DFT results

| crystal | space group | system | theory | defect's formation energy in mid-gap, under the growth that favours it [eV] |
|---|---|---|---|---|
| As1 In1 Se1 Zn1 | R3m | Cu-on-Zn substitution (Cu_Zn) | the study of a defect (r2SCAN+rVV10, against HSE06's band edges, with one trapped carrier's self-interaction removed) | 0.20 |